Compound	Symmetry	System	Functional	E_f [eV]
Sc4GaTe2Se	P2/m, monoclinic	neutral Te vacancy (site 1 of 2), 32-site supercell, all Δμ = 0 relative to the elemental phases	SevenNet-0 (machine-learned potential)	3.17